Computed values

HSE06 hybrid DFT gives Sr₂Pt₃O₉ (I23, no. 197) a size of the largest magnetic moment inside any platinum atomic sphere of 0.27 μ_B and a size of the largest magnetic moment inside any oxygen atomic sphere of 0.12 μ_B.
r2SCAN+rVV10 gives TlSrNbS₄ (P2₁/m, no. 11) a heat of formation of -1.34 eV atom⁻¹.
r2SCAN+U gives Cs₂InPuCl₆ (P2₁/c, no. 14) a saturation magnetization of 0.16 T.
r2SCAN meta-GGA predicts that LiScC (F4̄3m, no. 216) has an energy above hull (E_hull) of 27 meV atom⁻¹, a cohesive energy per atom of 4.78 eV atom⁻¹ and a calculated density of 2.84 g cm⁻³.
r2SCAN+rVV10 gives LaAuBi2 (I4/mmm) an unscreened plasma frequency of 4.03 eV, an rms band velocity at the Fermi level of 6.21 ×10⁵ m/s, a ρ0λ product of 23.1 ×10⁻¹⁶ Ω m², a minimum plasma frequency of 2.06 eV, a Drude plasma energy (maximum over directions) of 4.72 eV and a ρλ product along the best axis of 18.1 ×10⁻¹⁶ Ω m².
r2SCAN+rVV10 gives Al₂SeSCl₂ (Cm, no. 8) an energy above hull (E_hull) of 18 meV atom⁻¹, a cohesive energy per atom of 4.08 eV atom⁻¹ and a calculated density of 2.62 g cm⁻³.
r2SCAN+rVV10 shifted to the HSE06 gap predicts that ordered ZnBr₀.₅Cl₁.₅ (Pmm2, no. 25) has a na(589 nm) of 1.82, a b-axis refractive index at 589 nm of 1.85 and a refractive index nc at 589 nm of 1.84.
r2SCAN+rVV10 gives copper indium ditelluride (R3m, no. 160) an elastic modulus c11 of 80.2 GPa, an elastic modulus c12 of 39.4 GPa, an elastic modulus c13 of 29.0 GPa, an elastic modulus c33 of 93.8 GPa, an elastic modulus c44 of 15.3 GPa and an elastic modulus c14 of -5.6 GPa.
r2SCAN meta-GGA gives BaRh₃Pb₆ (Cmcm, no. 63) a ρλ along the worst axis of 136 ×10⁻¹⁶ Ω m².
r2SCAN meta-GGA predicts that NiAuBi (F-43m) has a number of electrons in occupied 3d states per Ni atom of 9.0, a normalized first moment of the occupied Ni 3d projected density of states about EF of -1.47 eV, a number of electrons in occupied 5d states per Au atom of 9.7, a normalized first moment of the occupied Au 5d projected density of states about EF of -4.54 eV, a number of electrons in occupied 6s states per Bi atom of 1.9 and a normalized first moment of the occupied Bi 6s projected density of states about EF of -11.19 eV.
r2SCAN+U predicts that Cr3O(PO4)3 (P21/m) has a heat of formation of -2.27 eV atom⁻¹.
r2SCAN meta-GGA predicts that BaY₂MnS₅ (I4/mcm, no. 140) has a number of electrons in occupied 5p states per Ba atom of 6.0, an occupied Ba 5p band center relative to the valence band maximum of -12.55 eV, a number of electrons in occupied 4d states per Y atom of 1.8, a number of electrons in occupied 3d states per Mn atom of 5.4, an occupied Mn 3d band center relative to the valence band maximum of -2.59 eV and a number of electrons in occupied 3p states per S atom of 5.0.
r2SCAN+rVV10 gives ThGeTe (I4/mmm) a reflectance at a wavelength of 450 nm of 48 %, a reflectance at a wavelength of 550 nm of 40 %, a reflectance at a wavelength of 633 nm of 33 % and a reflectance at a wavelength of 650 nm of 33 %.
r2SCAN shifted to the HSE06 gap predicts that Ti₃O₃N₂ (Cmc2₁, no. 36) has a long-wavelength index of refraction of 2.62, an ε_inf of 6.84, a n(589 nm) of 2.80, a birefringence in the long-wavelength limit of 0.196, a birefringence value (Δn) at λ = 589 nm of 0.229 and an Abbe's number of 11.
r2SCAN meta-GGA predicts that the 193Ir Mössbauer resonance in LaSc₂Ir₂ (I4/mmm, no. 139) has an Ir isomer shift δ (vs. Ir metal) of 2.53 mm/s.
r2SCAN meta-GGA predicts that Hf₂Ge (I4/mcm, no. 140) has a bulk modulus B0 of 142 GPa.